Relaxed structures from a DFT study of Cl on O's site in a stack of amorphous HfO2 and amorphous SiO2 between TiN(001) electrodes with 1.7 more O per nm²

They can include metastable forms and reference structures, such as a clean host or a free molecule. Learned potentials proposed many of the starting structures, and made any amorphous part.

A periodic cell (ClHf35N65O121Si24Ti65, net moment 1 μB), relaxed in HSE06:
311
Lattice="10.79 0 0 0 10.79 0 -0.2897 2.055 31.5144" pbc="T T T"
N 10.537 1.122 0.032
N 1.368 3.563 0.032
N 5.478 4.41 0.037
N 0.509 7.715 0.049
N 6.327 0.278 0.068
N 3.861 1.937 0.077
N 7.98 2.748 0.139
N 9.645 5.269 0.109
N 7.133 6.855 0.123
N 4.617 8.53 0.085
N 8.803 9.4 0.065
N 2.178 10.225 0.071
Ti 4.266 10.608 0.126
Ti 5.897 2.307 0.198
Ti 3.413 4.018 0.176
Ti 0.979 5.695 0.167
Ti 5.012 6.487 0.175
Ti 2.582 8.097 0.161
N 8.412 0.685 2.108
Ti 10.507 1.071 2.103
N 1.752 1.505 2.096
Ti 3.769 1.881 2.143
N 5.915 2.326 2.14
Ti 8.081 2.745 2.118
N 10.068 3.163 2.079
N 3.418 3.987 2.128
N 7.569 4.805 2.106
N 0.918 5.653 2.114
Ti 3.005 6.071 2.095
N 5.082 6.487 2.127
Ti 7.173 6.898 2.11
N 9.227 7.328 2.091
N 2.569 8.156 2.115
N 6.745 8.984 2.093
Ti 8.793 9.378 2.15
N 0.085 9.811 2.064
Ti 2.156 10.275 2.125
N 4.258 10.632 2.116
Ti 6.332 0.281 2.163
Ti 1.303 3.503 2.156
Ti 5.57 4.408 2.185
Ti 9.569 5.252 2.154
Ti 0.458 7.785 2.165
Ti 4.708 8.585 2.176
N 10.477 1.101 4.217
N 3.816 1.924 4.246
Ti 5.914 2.302 4.21
N 7.985 2.759 4.231
N 1.334 3.575 4.214
Ti 3.391 4.018 4.203
N 5.481 4.414 4.235
N 9.642 5.237 4.207
Ti 0.971 5.687 4.201
N 3.007 6.075 4.241
Ti 5.033 6.494 4.173
N 7.158 6.893 4.224
N 0.497 7.739 4.19
Ti 2.561 8.115 4.236
N 4.664 8.563 4.228
N 8.822 9.393 4.204
Ti 0.069 9.796 4.228
N 2.161 10.233 4.246
Ti 4.272 10.651 4.174
N 6.326 11.04 4.24
Ti 8.366 0.71 4.309
Ti 1.762 1.507 4.324
Ti 10.054 3.187 4.268
Ti 7.556 4.794 4.275
Ti 9.247 7.279 4.272
Ti 6.771 9.006 4.254
Ti 9.592 5.254 6.246
Ti 0.529 7.778 6.247
Ti 10.473 1.06 6.329
N 1.744 1.527 6.348
N 5.901 2.331 6.316
Ti 1.301 3.554 6.295
N 3.411 3.996 6.293
Ti 5.523 4.44 6.266
N 7.564 4.825 6.348
N 0.925 5.665 6.315
N 5.079 6.5 6.283
N 2.6 8.159 6.292
Ti 4.684 8.568 6.268
Ti 8.795 9.362 6.266
N 0.091 9.81 6.349
Ti 2.166 10.281 6.344
Ti 6.332 11.03 6.311
N 8.384 0.671 6.35
Ti 3.82 1.944 6.389
Ti 7.956 2.768 6.405
N 10.032 3.166 6.37
Ti 3.085 6.049 6.388
Ti 7.099 6.883 6.393
N 9.224 7.309 6.355
N 6.747 8.981 6.375
N 4.247 10.641 6.379
Ti 3.401 4.073 8.319
N 5.469 4.425 8.33
Ti 2.576 8.108 8.311
N 4.713 8.581 8.347
Ti 8.342 0.664 8.385
Ti 1.687 1.577 8.353
Ti 5.89 2.309 8.381
Ti 10.046 3.267 8.378
N 1.299 3.633 8.437
Ti 7.537 4.778 8.403
N 9.642 5.236 8.364
Ti 0.89 5.699 8.351
Ti 5.109 6.526 8.358
Ti 9.314 7.267 8.396
N 0.517 7.743 8.375
N 8.836 9.374 8.357
Ti -0.004 9.715 8.383
N 6.307 11.051 8.446
N 10.477 1.091 8.517
N 3.788 1.939 8.461
N 3.02 6.092 8.463
N 7.189 6.902 8.515
Ti 6.788 9.053 8.463
N 2.154 10.204 8.513
Ti 4.359 10.55 8.467
N 7.973 2.754 8.592
O 2.847 8.065 10.307
O 0.143 9.847 10.356
O 8.44 0.681 10.457
O 1.615 1.911 10.49
O 5.802 2.46 10.451
O 7.532 4.791 10.474
O 1.047 5.832 10.496
O 5.173 6.491 10.486
O 9.218 7.109 10.478
O 3.927 10.765 10.475
Hf 3.839 2.048 10.587
O 10.045 3.04 10.6
O 3.103 4.018 10.583
Hf 3.256 6.125 10.617
O 7.094 8.925 10.612
Hf 7.149 6.832 10.678
Hf 7.738 2.814 10.849
Hf 2.145 9.818 10.806
Hf 10.545 0.969 10.927
Hf 1.011 3.913 11.207
Hf 10.56 7.122 11.889
Hf 7.85 10.16 12.015
O 1.45 8.266 12.287
O 1.339 11.053 12.307
O 10.58 5.098 12.486
O 9.474 1.098 12.628
O 6.817 1.191 12.553
O 3.674 1.591 12.556
O 2.904 5.744 12.653
O 9.355 8.814 12.663
O 8.018 3.497 12.819
O 7.039 6.732 12.844
O 6.039 9.588 13.03
O 5.234 4.354 13.24
O 1.601 3.276 13.329
Hf 5.084 11.364 13.556
Hf 7.005 4.911 13.819
Hf 2.284 7.316 13.823
Hf 2.023 1.097 13.995
Hf 8.224 1.787 14.034
Hf 3.471 4.142 14.042
O -0.032 7.078 14.056
O 4.178 7.793 14.273
Hf 6.197 8.004 14.282
O 8.269 10.437 14.342
Hf 0.062 4.797 14.451
O 3.405 10.431 14.451
Hf 9.868 9.027 14.637
O 0.326 10.72 14.72
O 3.987 2.207 14.809
O 9.997 2.955 14.886
O 1.951 5.58 15.004
O 6.224 1.023 15.132
O 8.894 5.321 15.095
O 7.094 3.435 15.332
O 6.369 6.21 15.429
O 8.066 8.159 15.361
O 1.742 8.358 15.5
O 4.325 4.42 15.839
O 5.675 9.273 15.886
O 1.645 1.765 16.035
O 8.524 1.514 16.122
Hf 3.63 9.104 16.101
Hf 5.41 2.564 16.306
Hf 10.507 11.828 16.336
Hf 7.353 10.467 16.385
Hf 8.822 3.674 16.521
O 0.124 4.966 16.661
Hf 8.31 6.611 16.725
O 9.459 10.023 16.66
Hf 1.312 6.771 16.878
O 3.501 7.151 16.854
O 10.163 7.577 16.94
Hf 5.019 5.83 17.057
O 3.147 10.405 17.494
O 6.575 1.166 17.661
O 10.265 2.639 17.659
O 4.093 2.292 17.805
O 5.978 4.006 17.811
Hf 2.287 1.438 17.944
O 6.644 6.829 17.91
O 0.589 11.021 17.997
O 1.421 8.425 18.178
O 7.326 9.624 18.273
O 8.885 4.775 18.372
Hf 10.355 9.258 18.388
Hf 0.291 4.159 18.669
O 3.921 5.323 18.692
O 1.318 5.899 18.757
O 4.57 8.767 18.934
O 1.939 3.148 19.034
Hf 4.691 3.581 19.299
Hf 6.311 8.163 19.424
Hf 2.687 9.339 19.462
Hf 7.202 11.409 19.498
Cl 9.006 7.485 19.733
O 9.214 10.609 19.815
O 2.846 11.4 19.945
O 8.073 2.311 19.981
O 5.325 1.545 20.114
Hf 8.264 4.208 20.209
Hf 2.663 6.036 20.296
O 0.611 9.549 20.263
O 6.258 4.278 20.489
O 10.295 4.116 20.679
O 2.831 7.866 20.723
O 6.664 9.692 20.801
O 5.763 6.841 20.866
Si 4.051 11.789 20.961
O 4.042 4.786 21.098
Si 10.244 10.356 21.065
Si 5.531 5.382 21.49
O 1.438 5.436 21.677
O 4.376 10.39 21.697
O 0.08 11.666 21.756
O 8.069 5.386 21.86
O 3.75 2.181 22.024
Si 0.288 4.451 22.128
O 9.492 9.505 22.209
Si 5.886 10.006 22.185
O 6.684 11.337 22.639
O 0.809 3.088 22.778
Si 0.633 1.538 23.118
O 5.601 5.193 23.072
O 10.155 5.094 23.272
Si 8.7 5.789 23.292
O 5.741 8.906 23.346
O 2.109 11.807 23.541
Si 3.444 1.908 23.619
O 8.889 7.37 23.555
O 0.623 8.362 23.561
Si 9.813 8.68 23.564
O 6.687 2.914 23.725
O 3.181 9.145 23.992
Si 6.332 12.163 23.992
O 4.734 11.929 24.22
Si 6.372 4.416 24.262
O 10.471 11.983 24.366
O 3.249 3.206 24.546
O 7.764 5.195 24.485
Si 4.631 8.623 24.498
Si 1.742 8.791 24.654
O 4.409 7.053 24.842
O 9.52 9.601 24.869
O 7.156 11.495 25.163
Si 10.529 10.751 25.439
O 1.206 10.071 25.461
O 5.421 4.284 25.563
O 1.962 7.577 25.697
Si 3.863 3.924 25.871
O 5.058 9.269 25.92
Si 3.325 6.798 26.05
O 2.999 5.251 26.128
Si 7.155 11.576 26.78
O 10.247 11.292 26.906
O 7.841 2.203 27.086
O 3.706 3.118 27.243
O 7.866 10.206 27.248
O 5.609 11.719 27.258
O 3.962 7.405 27.416
Si 4.877 8.748 27.466
O 8.23 4.799 27.646
O 8.654 7.488 27.659
O 1.675 12.374 27.697
O 10.173 2.954 27.851
Si 8.59 3.263 28.049
Si 0.084 12.292 28.027
O 6.285 8.462 28.161
Si 7.874 8.857 28.164
Si 2.776 2.513 28.424
O 4.135 9.891 28.36
Si 8.524 6.116 28.574
Si 4.961 11.272 28.67
O 3.888 12.382 29.267
O 2.018 3.484 29.442
O 8.105 2.941 29.549
O 9.774 5.649 29.508
O 8.619 9.246 29.539
O -0.153 11.748 29.51
O 7.309 6.493 29.586
O 6.2 11.054 29.637
Ti 8.08 2.76 31.348
Ti 1.551 3.554 31.271
Ti 9.857 5.281 31.325
Ti 8.921 9.316 31.327
Ti -0.214 11.834 31.345
Ti 7.209 6.815 31.376
N 2.71 8.121 31.451
Ti 6.479 11.097 31.465

A periodic cell (Hf35N65O122Si24Ti65), relaxed in HSE06:
311
Lattice="10.79 0 0 0 10.79 0 -0.2897 2.055 31.5144" pbc="T T T"
N 10.535 1.123 0.029
N 1.361 3.563 0.021
N 5.471 4.406 0.027
N 0.504 7.713 0.041
N 6.321 0.276 0.06
N 3.857 1.935 0.076
N 7.964 2.743 0.134
N 9.639 5.266 0.101
N 7.127 6.854 0.11
N 4.612 8.526 0.075
N 8.796 9.399 0.06
N 2.174 10.224 0.062
Ti 4.261 10.606 0.12
Ti 5.889 2.308 0.188
Ti 3.404 4.014 0.169
Ti 0.969 5.693 0.158
Ti 5.006 6.483 0.164
Ti 2.574 8.093 0.15
N 8.403 0.681 2.098
Ti 10.498 1.069 2.091
N 1.744 1.501 2.084
Ti 3.755 1.876 2.136
N 5.906 2.321 2.129
Ti 8.077 2.742 2.106
N 10.058 3.159 2.068
Ti 1.296 3.502 2.15
N 3.409 3.983 2.118
N 7.559 4.801 2.095
Ti 9.558 5.246 2.147
N 0.909 5.65 2.104
Ti 3 6.069 2.084
N 5.073 6.482 2.117
Ti 7.16 6.895 2.102
N 9.218 7.324 2.081
N 2.561 8.152 2.105
N 6.736 8.98 2.083
Ti 8.783 9.374 2.141
N 0.076 9.807 2.056
Ti 2.151 10.269 2.116
N 4.248 10.627 2.103
Ti 6.319 0.272 2.159
Ti 5.562 4.406 2.177
Ti 0.451 7.778 2.159
Ti 4.699 8.578 2.167
N 10.466 1.095 4.203
N 3.803 1.918 4.235
Ti 5.905 2.3 4.208
N 7.973 2.754 4.22
N 1.32 3.57 4.204
Ti 3.375 4.007 4.188
N 5.468 4.408 4.225
N 9.631 5.234 4.197
Ti 0.957 5.681 4.191
N 2.993 6.067 4.23
Ti 5.022 6.483 4.159
N 7.146 6.888 4.215
N 0.485 7.732 4.181
Ti 2.545 8.108 4.225
N 4.651 8.556 4.216
Ti 6.76 8.998 4.248
N 8.811 9.387 4.193
Ti 0.056 9.787 4.216
N 2.147 10.224 4.235
Ti 4.255 10.647 4.156
N 6.315 11.035 4.229
Ti 8.361 0.705 4.296
Ti 1.742 1.497 4.314
Ti 10.043 3.185 4.255
Ti 7.547 4.791 4.262
Ti 9.237 7.274 4.26
Ti 9.58 5.244 6.233
Ti 0.511 7.764 6.234
N 8.364 0.664 6.341
Ti 10.457 1.055 6.318
N 1.732 1.518 6.334
N 5.883 2.324 6.304
Ti 1.291 3.546 6.277
N 3.397 3.986 6.283
Ti 5.505 4.435 6.254
N 7.548 4.819 6.332
N 0.909 5.656 6.307
N 5.063 6.493 6.272
N 9.207 7.301 6.349
N 2.583 8.149 6.279
Ti 4.669 8.558 6.252
Ti 8.774 9.356 6.255
N 0.074 9.8 6.332
Ti 2.151 10.272 6.326
Ti 6.316 11.022 6.287
Ti 3.81 1.937 6.376
Ti 7.933 2.762 6.406
N 10.017 3.158 6.359
Ti 3.066 6.039 6.379
Ti 7.084 6.874 6.38
N 6.73 8.972 6.365
N 4.232 10.632 6.362
Ti 1.67 1.562 8.336
Ti 3.381 4.058 8.313
N 5.451 4.415 8.32
Ti 2.555 8.095 8.297
N 4.689 8.568 8.332
N 8.818 9.366 8.346
Ti 8.323 0.652 8.379
Ti 5.872 2.304 8.369
Ti 10.033 3.265 8.36
N 1.281 3.616 8.409
Ti 7.513 4.791 8.382
N 9.624 5.228 8.355
Ti 0.87 5.683 8.353
N 2.995 6.079 8.442
Ti 5.088 6.514 8.351
Ti 9.297 7.256 8.398
N 0.498 7.727 8.36
Ti 6.773 9.045 8.449
Ti -0.021 9.695 8.359
N 6.286 11.042 8.416
N 10.452 1.081 8.51
N 3.77 1.929 8.455
N 7.17 6.903 8.506
N 2.125 10.185 8.482
Ti 4.34 10.532 8.457
N 7.958 2.757 8.577
O 2.798 8.047 10.319
O 0.124 9.824 10.325
O 7.497 4.812 10.447
O 3.905 10.721 10.376
O 8.394 0.698 10.454
O 1.607 1.853 10.453
O 5.793 2.421 10.46
O 1.007 5.787 10.513
O 5.148 6.486 10.473
O 9.197 7.084 10.493
Hf 3.824 2.014 10.594
O 10.028 3.026 10.618
O 3.088 3.986 10.565
Hf 3.225 6.103 10.578
O 7.082 8.933 10.595
Hf 7.122 6.855 10.678
Hf 7.724 2.859 10.769
Hf 2.12 9.809 10.785
Hf 10.525 0.94 10.853
Hf 0.988 3.89 11.253
Hf 10.473 7.065 11.977
Hf 7.829 10.158 12.039
O 1.34 8.217 12.311
O 1.308 11.008 12.293
O 3.726 1.321 12.491
O 9.488 0.929 12.594
O 10.65 5.062 12.633
O 2.927 5.782 12.612
O 6.831 1.197 12.708
O 9.262 8.797 12.708
O 8.034 3.557 12.79
O 7.057 6.68 12.839
O 5.996 9.547 12.988
O 1.752 3.127 13.116
O 5.112 4.271 13.157
Hf 5.117 11.281 13.601
Hf 6.807 4.856 13.779
Hf 2.296 7.334 13.805
Hf 2.002 1.096 13.941
Hf 8.432 1.886 13.918
Hf 3.295 4.227 13.965
O 10.474 7.057 14.132
O 4.172 7.847 14.219
Hf 6.241 7.985 14.312
O 8.126 10.344 14.406
O 3.368 10.454 14.5
O 3.812 2.282 14.677
O 10.116 2.932 14.708
Hf 10.564 4.896 14.704
Hf 9.774 9.012 14.718
O 0.247 10.719 14.761
O 1.849 5.611 14.897
O 6.919 3.327 15.243
O 6.103 6.151 15.249
O 8.053 8.027 15.535
O 1.781 8.355 15.47
O 5.862 11.705 15.453
O 8.726 5.144 15.714
O 4.142 4.474 15.819
O 8.502 1.515 15.927
O 5.704 9.2 15.896
O 1.642 1.76 16.067
Hf 5.123 2.682 16.134
Hf 3.658 9.145 16.05
Hf 10.499 1.096 16.346
Hf 7.309 10.584 16.415
O 0.349 5.066 16.741
O 10.346 7.711 16.792
O 9.37 10.102 16.762
Hf 1.439 6.827 16.923
O 3.514 7.192 16.854
Hf 8.133 3.336 16.979
Hf 5.001 5.896 16.986
Hf 8.526 6.773 17.078
O 3.217 10.375 17.522
O 9.988 2.733 17.597
O 6.111 4.068 17.64
O 4.17 2.299 17.839
O 6.608 6.838 17.822
O 7.142 1.682 17.876
Hf 2.316 1.374 17.95
O 0.571 11.093 18.018
O 1.494 8.442 18.218
O 7 9.972 18.306
Hf 10.351 9.22 18.413
O 8.788 4.84 18.48
Hf 0.276 4.183 18.575
O 3.947 5.222 18.624
O 8.742 7.924 18.795
O 1.804 3.067 18.931
O 1.31 5.926 18.869
O 4.648 8.679 18.983
Hf 4.909 3.606 19.259
Hf 6.499 8.216 19.36
Hf 2.816 9.282 19.488
Hf 7.35 11.52 19.674
O 9.231 10.588 19.875
O 2.91 11.376 19.948
O 5.388 1.602 20.14
Hf 2.716 5.979 20.317
O 0.593 9.447 20.28
O 8.251 2.354 20.375
Hf 8.441 4.257 20.406
O 6.431 4.375 20.421
O 10.475 4.261 20.694
O 5.929 6.897 20.832
O 2.885 7.8 20.755
O 6.785 9.664 20.843
O 4.212 4.773 21.022
Si 4.107 11.795 20.959
Si 10.27 10.271 21.108
Si 5.659 5.45 21.442
O 4.455 10.38 21.66
O 1.667 5.398 21.85
O 0.127 11.556 21.818
O 8.213 5.525 21.922
O 3.773 2.166 22.033
Si 0.435 4.472 22.181
O 9.484 9.4 22.222
Si 5.953 9.979 22.181
O 6.724 11.338 22.626
O 0.838 3.036 22.745
O 5.726 5.237 23.025
Si 0.674 12.293 23.139
O 10.273 5.096 23.321
Si 8.82 5.795 23.397
O 5.787 8.904 23.36
Si 3.478 1.892 23.627
O 0.679 8.415 23.582
Si 9.862 8.684 23.625
O 2.152 11.782 23.567
O 6.699 2.917 23.685
O 8.986 7.351 23.747
O 3.23 9.178 24.019
Si 6.367 12.165 23.978
Si 6.421 4.419 24.238
O 4.775 11.919 24.22
O 10.521 12.013 24.407
O 3.278 3.197 24.542
O 7.845 5.127 24.511
Si 4.675 8.629 24.509
Si 1.794 8.828 24.685
O 4.437 7.058 24.835
O 9.562 9.643 24.892
O 7.194 11.513 25.154
O 5.444 4.303 25.521
O 1.248 10.094 25.509
Si -0.217 10.778 25.476
O 2.001 7.599 25.711
Si 3.892 3.932 25.856
O 5.113 9.26 25.931
Si 3.359 6.802 26.046
O 3.021 5.256 26.105
Si 7.174 11.581 26.774
O 10.259 11.309 26.936
O 7.856 2.208 27.086
O 3.739 3.136 27.235
O 7.878 10.206 27.238
O 5.624 11.722 27.243
O 4.002 7.395 27.416
Si 4.906 8.746 27.475
O 8.228 4.805 27.641
O 8.663 7.492 27.658
O 1.687 12.407 27.682
O 10.182 2.977 27.859
Si 0.101 12.321 28.04
Si 8.595 3.272 28.052
O 6.305 8.472 28.188
Si 7.893 8.865 28.167
O 4.146 9.894 28.346
Si 2.797 2.532 28.412
Si 8.527 6.12 28.572
Si 4.971 11.278 28.654
O 3.898 12.388 29.251
O 2.037 3.499 29.434
O 8.105 2.945 29.547
O 9.777 5.647 29.502
O 8.64 9.258 29.535
O -0.133 11.768 29.517
O 7.311 6.492 29.582
O 6.205 11.06 29.625
Ti 8.067 2.754 31.346
Ti 1.546 3.551 31.261
Ti 9.86 5.281 31.321
Ti 8.918 9.317 31.329
Ti 7.204 6.816 31.372
N 2.702 8.119 31.44
Ti -0.213 11.833 31.351
Ti 6.473 11.09 31.454
